Computed values

AlBa$_2$P$_2$ (Cmc2$_1$) / r2SCAN / ΔH$_f$: -1.04 eV per atom
Zn$_4$Ag$_3$CuLi (Imm2), +0.5% biaxial strain in the (010) plane / r2SCAN / volume: 14.8 Å^3/atom